Formula, Space group, Case, Method, Remark, Surface energy [J m⁻²]
CsCrVCl6 (11-20), #149, 6.2 Å thin film, HSE06, -, 0.17
Fe3Pt (0001), #166, 4.3 Å thin film, r2SCAN, doubtful: it includes the strain energy of another functional's geometry, 2.26
Mo2Ru3Ni, P3m1, "(11-20) surface, 6.8 Å film", PET-OMat-S (machine-learned potential), -, 2.60
RbLi2AcBi2, P-3m1, "(11-20) surface, 4.9 Å film", BEEF-vdW, doubtful: it includes the strain energy of another functional's geometry, 0.50
Y3C2, P-3m1, "(11-20) surface, 5.4 Å film", r2SCAN, -, 1.66
CaFeC (100), #129, 12.0 Å thin film, r2SCAN, -, 1.56
Sc2RuNi (110), #123, 11.2 Å thin film, BEEF-vdW, doubtful: it includes the strain energy of another functional's geometry, 1.79
Li2MgIn, Fm-3m, "(110) surface, 14.1 Å film", r2SCAN, -, 0.72
RbC (010), #62, 4.7 Å thin film, PET-OMAD-S (machine-learned potential), -, 0.15
InAlSe2 (100), #2, 4.9 Å thin film, WC, doubtful: it includes the strain energy of another functional's geometry, 0.19
Rh2ZnGe, Fm-3m, "(110) surface, 10.6 Å film", r2SCAN+D3(BJ)-ATM, -, 1.46
inverse Heusler Mn2CoSb (110), -, 6.3 Å thin film, PET-OMat-S (machine-learned potential), -, 1.13
Ru5GeSi4 (110), #123, 4.1 Å thin film, r2SCAN, -, 1.81
ScMoB2, Amm2, "(010) surface, 6.5 Å film", r2SCAN, -, 3.22
BaCo2N2 (101), #140, 7.5 Å thin film, WC, doubtful: it includes the strain energy of another functional's geometry, 1.32
Nb5WMn4 (101), #123, 6.0 Å thin film, PBEsol, "doubtful: the cells may be in different spin or electronic states, so their differences needn't come from the stated change", 3.33